First-principles data

We ran r2SCAN on a neutral Co vacancy in TiCoAl4 [Amm2] (36-atom cell) and found that its DOS near E_F (about ±0.4 eV) is 0.528 states/eV per atom.

We ran HSE06 on the (110) surface of MgRh5Zn4 [P4/mmm] (4.2 Å film) and found that its theoretical energy gap is 0.00 eV.